Simulation summary

Calculations on v_Li[0] in orthorhombic lithium carbide LiC (Immm, orthorhombic) (-1.2% biaxial (001) strain, 32-atom supercell, Li-rich conditions) with DFT (PBE) (remark: doubtful: it includes the strain energy of another functional's geometry) yield a formation energy of 4.14 eV.